Within r2SCAN+rVV10, TcNiO3 (R3c) is found to have a volume of 10.3 Å³/atom.
Within r2SCAN, Pt6RuFe (Pm-3m) (remark: the magnetic order is undecided) is found to have a largest atomic moment of 3.58 μB, a magnetisation of 0.36 T, a size of the spin polarisation at Fermi level of 10 % and a lead of parallel spins over the best other order of -65 meV per magnetic atom.
Within r2SCAN+rVV10, spinel MgY2Se4 is found to have a mass that the first step gives off as Se of 5.3 %.
Within r2SCAN+U, double perovskite NbCoSr2O6 (Fm-3m) is found to have a shear modulus of 117 GPa and a Young's modulus of 290 GPa.
Within PBE, sodium iodide (P63mc) is found to have a shear modulus of 2 GPa and a Young's modulus of 5 GPa. Experimentally, NaI (Fm-3m) has a Young's modulus of 22 GPa. Experimentally, NaI (cubic, Fm-3m) has a shear modulus of 8.5 GPa (293 K, polycrystal average from single-crystal data).
Within r2SCAN, cadmium pyrosulfate (C2) is found to have an electronic permittivity by r2SCAN of 2.50.
Within r2SCAN, CrInFe2Se6 (C2/m) is found to have a largest atomic moment of 3.47 μB, a magnetisation of 0.14 T and a lead of parallel spins over the best other order of -215.5 meV per magnetic atom.
Within HSE06, U3O11H4 (P1) is found to have a calculated least direct gap of 4.19 eV.